DFT results

1. a 6-atom Cu cluster on Si(100)-(2×1), with one Cl on each dimer atom, lowest form found, unreacted with the surface: rev-vdW-DF2 (remark: the same calculation in r2SCAN+rVV10 missed its lab check; an atom lies within the surface; a larger cell may hold a lower, longer shape; rests on an intact structure that is metastable against reacting with the surface; a cluster changed between flat and heaped in this method; the flat form isn't level) energy per atom relative to the bulk metal 1.15 eV, binding energy per atom against free atoms (positive if bound) 2.45 eV, energy to split into adsorbed clusters of 4 and 2 atoms 0.82 eV, energy to split into adsorbed clusters of 3 and 3 atoms 0.88 eV
2. 5-atom Nb cluster on the bare, p(2×2)-reconstructed Ge(100) surface with buckled dimers, lowest form found, unreacted with the surface: r2SCAN+rVV10 (remark: this method missed its lab check; an atom lies within the surface; rests on an intact structure that is metastable against reacting with the surface) energy per atom relative to the bulk metal 0.91 eV, binding energy per atom against free atoms (positive if bound) 5.85 eV, energy to split into adsorbed clusters of 3 and 2 atoms 1.21 eV
3. adsorbed Mg5 cluster on an α-cristobalite SiO2(101) slab with areal densities of 2.4 nm⁻² for OSi(CH3)3 and 2.4 nm⁻² for OH, lowest form found, unreacted with the surface: r2SCAN+rVV10 (remark: this method missed its lab check; may include a change of the surface itself; an atom lies within the surface; rests on an intact structure that is metastable against reacting with the surface) energy per atom relative to the bulk metal 1.25 eV, binding energy per atom against free atoms (positive if bound) 0.56 eV, energy to split into adsorbed clusters of 3 and 2 atoms 1.11 eV
4. cluster of 6 Pd atoms on Ti(0001), lowest form found, unreacted with the surface: RPBE (remark: the same calculation in r2SCAN+rVV10 missed its lab check; the slab's magnetism may be an artefact; this method wrongly makes the bulk metal magnetic) energy per atom relative to the bulk metal -1.20 eV
5. cluster of 4 Cu atoms on the bare IrO2(110) surface, lowest form found, unreacted with the surface: RPBE (remark: the same calculation in r2SCAN+rVV10 missed its lab check; the thin slab distorts) energy per atom relative to the bulk metal 0.29 eV, binding energy per atom against free atoms (positive if bound) 2.75 eV, energy to split into adsorbed clusters of 2 and 2 atoms 0.18 eV
6. Re_n cluster (n = 2) adsorbed on a 1T-phase SnS2 monolayer, lowest form found, including any reaction with the surface: r2SCAN+rVV10 (remark: this method missed its lab check; it reacts with the surface, and a lower structure may well be missing) energy per atom relative to the bulk metal 2.27 eV, binding energy per atom against free atoms (positive if bound) 5.69 eV
7. a 4-atom Ti cluster on bare rutile TiO2(110), lowest form found, unreacted with the surface: r2SCAN+rVV10 (remark: this method missed its lab check; a larger cell may hold a lower, longer shape; rests on an intact structure that is metastable against reacting with the surface; its magnetic state differs between methods; depends on the slab's thickness) energy per atom relative to the bulk metal -0.08 eV, binding energy per atom against free atoms (positive if bound) 4.95 eV, energy to split into adsorbed clusters of 2 and 2 atoms -0.29 eV
8. 6-atom Mg cluster on the bare m-HfO2(-111) surface, lowest form found, unreacted with the surface: GGA-PBEsol (remark: the same calculation in r2SCAN+rVV10 missed its lab check; a larger cell may hold a lower, longer shape) energy per atom relative to the bulk metal 0.58 eV, binding energy per atom against free atoms (positive if bound) 1.14 eV, energy to split into adsorbed clusters of 4 and 2 atoms 0.57 eV, energy to split into adsorbed clusters of 3 and 3 atoms 0.10 eV
9. ZnO(10-10)-supported Ni_3 (clean surface, wurtzite phase), lowest form found, unreacted with the surface: GGA-PBEsol (remark: the same calculation in r2SCAN+rVV10 missed its lab check; rests on an intact structure that is metastable against reacting with the surface; a cluster changed between flat and heaped in this method; the heaped form may be barely stable, or a saddle) energy per atom relative to the bulk metal 1.79 eV, binding energy per atom against free atoms (positive if bound) 3.67 eV
10. Pd_n cluster (n = 4) adsorbed on a 1T-phase PtSe2 monolayer, lowest form found, unreacted with the surface: r2SCAN+rVV10 (remark: this method missed its lab check; this method wrongly makes the bulk metal magnetic) energy per atom relative to the bulk metal 1.41 eV
11. W_2 cluster on the buckled-dimer p(2×2) reconstruction of clean Si0.5Ge0.5(100), lowest form found, including any reaction with the surface: rev-vdW-DF2 (remark: the same calculation in r2SCAN+rVV10 missed its lab check; it reacts with the surface, and a lower structure may well be missing) energy per atom relative to the bulk metal 2.12 eV, binding energy per atom against free atoms (positive if bound) 6.61 eV
12. 4-atom Rh cluster on the bare m-ZrO2(-111) surface, lowest form found, unreacted with the surface: GGA-PBEsol (remark: the same calculation in r2SCAN+rVV10 missed its lab check) energy per atom relative to the bulk metal 2.18 eV, binding energy per atom against free atoms (positive if bound) 4.50 eV, energy to split into adsorbed clusters of 2 and 2 atoms 1.51 eV
13. supported Zn_3 cluster on bare β-phase Si3N4(0001), lowest form found, unreacted with the surface: r2SCAN+rVV10 (remark: this method missed its lab check; the surface is metastable, as it has a lower form) energy per atom relative to the bulk metal -0.64 eV, binding energy per atom against free atoms (positive if bound) 2.33 eV
14. 3-atom Al cluster on the clean TiSi2 (C54) (001) surface, lowest form found, unreacted with the surface: GGA-PBEsol (remark: the same calculation in r2SCAN+rVV10 missed its lab check; the thin slab distorts; the surface is metastable, as it has a lower form) energy per atom relative to the bulk metal 0.00 eV, binding energy per atom against free atoms (positive if bound) 3.81 eV
15. Nb2/MoS2 monolayer, freestanding, with 1 in 16 top S atoms vacant, lowest form found, unreacted with the surface: GGA-PBEsol (remark: the same calculation in r2SCAN+rVV10 missed its lab check; rests on an intact structure that is metastable against reacting with the surface; the flat form isn't level) energy per atom relative to the bulk metal 1.74 eV